Computed values

Sc2Se3 in Pnma, (010) surface, 3.8 Å film by PW91 (remark: doubtful: it includes the strain energy of another functional's geometry) → surface energy γ 0.29 J m-2
orthorhombic Ru2Ir in Immm, (100) face, 9.5-Å-thick slab by DFT-PBE → surface energy γ 2.96 J m-2
ZrCoNiSi2 in I-4m2, (100) surface, 3.7 Å film by DFT-PBEsol → surface energy γ 2.42 J m-2
trirutile zinc antimonate, (100) face, 9.4-Å-thick slab by rev-vdW-DF2 (remark: doubtful: it includes the strain energy of another functional's geometry) → surface energy γ 1.18 J m-2
auricupride (Cu3Au), (111) face, 4.3-Å-thick slab by PET-OMAD-S (machine-learned potential) → surface energy γ 1.38 J m-2
tetragonal In5As2Sb3 in I-4m2, (100) face, 4.6-Å-thick slab by PET-OMAD-S (machine-learned potential) → surface energy γ 0.40 J m-2
cubic lanthanum dihydride, (110) face, 9.9-Å-thick slab by revPBE+D3(BJ) → surface energy γ 1.21 J m-2
orthorhombic ReP3 in Pnma, (001) face, 12.9-Å-thick slab by DFT-PBE → surface energy γ 1.91 J m-2
orthorhombic aluminium niobate (AlNbO4) in Cmmm, (010) face, 9.7-Å-thick slab by DFT-PBEsol (remark: doubtful: it includes the strain energy of another functional's geometry) → surface energy γ 0.50 J m-2
HfSnO4 in C2/m, (100) surface, 15.8 Å film by DFT-r2SCAN → surface energy γ 1.37 J m-2
ilmenite-type nickel titanium oxide, (0001) face, 9.2-Å-thick slab by DFT-PBE → surface energy γ 0.73 J m-2
tetragonal Si3CGe2 in I-4m2, (100) face, 9.1-Å-thick slab by DFT-PBEsol → surface energy γ 0.95 J m-2
trigonal TaMo3N4 in P-3m1, (10-10) face, 12.3-Å-thick slab by DFT-PBEsol → surface energy γ 2.34 J m-2
MoSiC2 in P63mc, (11-20) surface, 6.2 Å film by DFT-PBE → surface energy γ 1.79 J m-2
rhombohedral In2Ga2AlSb5 in R3m, (11-20) face, 4.5-Å-thick slab by DFT-PBEsol (remark: doubtful: it includes the strain energy of another functional's geometry) → surface energy γ 0.42 J m-2
orthorhombic Zr3WRu2Si3 in Amm2, (010) face, 5.9-Å-thick slab by DFT-PBE → surface energy γ 2.47 J m-2
monoclinic Si5C3 in Cm, (010) face, 6.4-Å-thick slab by DFT-r2SCAN (remark: doubtful: it includes the strain energy of another functional's geometry) → surface energy γ 1.27 J m-2
monoclinic Ba2SrSi6 in C2/m, (010) face, 4.0-Å-thick slab by r²SCAN+D4+SOC (remark: doubtful: it includes the strain energy of another functional's geometry) → surface energy γ 0.72 J m-2
hexagonal tungsten mononitride in P-6m2, (11-20) face, 5.7-Å-thick slab by DFT (LDA) (remark: doubtful: it includes the strain energy of another functional's geometry) → surface energy γ 2.23 J m-2
beta-zirconium monosilicide, (110) face, 10.5-Å-thick slab by PET-MAD-S 1.6 (machine-learned potential) → surface energy γ 2.53 J m-2
rhombohedral lanthanum gallate, (11-20) face, 5.5-Å-thick slab by DFT-PBEsol → surface energy γ 0.98 J m-2
WHfO4 in Pmn21, (100) surface, 9.1 Å film by DFT-r2SCAN (remark: doubtful: it includes the strain energy of another functional's geometry) → surface energy γ 1.13 J m-2
tetragonal AgNiIn in I4mm, (100) face, 7.9-Å-thick slab by RPBE → surface energy γ 0.83 J m-2
tetragonal In3PAs2 in I-4m2, (100) face, 4.3-Å-thick slab by DFT-r2SCAN → surface energy γ 0.50 J m-2
orthorhombic Ag2CuSn in Pmn21, (100) face, 9.2-Å-thick slab by DFT (LDA) (remark: doubtful: it includes the strain energy of another functional's geometry) → surface energy γ 0.94 J m-2
monoclinic Ga6PAs5 in Cm, (010) face, 18.2-Å-thick slab by DFT (LDA) (remark: doubtful: it includes the strain energy of another functional's geometry) → surface energy γ 0.82 J m-2
FeTi2S4 in C2/m, (001) surface, 10.0 Å film by MACE-MPA-0 (machine-learned potential) → surface energy γ 1.28 J m-2
cubic cesium hexaiodotellurate (Cs2TeI6) in Fm-3m, (111) face, 20.1-Å-thick slab by SCAN (remark: doubtful: it includes the strain energy of another functional's geometry) → surface energy γ 0.07 J m-2
orthorhombic Ti3MoN2 in Imm2, (010) face, 6.2-Å-thick slab by PET-OMat-S (machine-learned potential) → surface energy γ 1.79 J m-2
orthorhombic HfMoSi in Pnma, (010) face, 3.5-Å-thick slab by MACE-MPA-0 (machine-learned potential) → surface energy γ 2.34 J m-2
SnSi2CGe2 in P3m1, (11-20) surface, 7.5 Å film by PET-MAD-S 1.6 (machine-learned potential) → surface energy γ 1.26 J m-2
ZrWC in P3m1, (11-20) surface, 4.7 Å film by DFT-PBE → surface energy γ 2.54 J m-2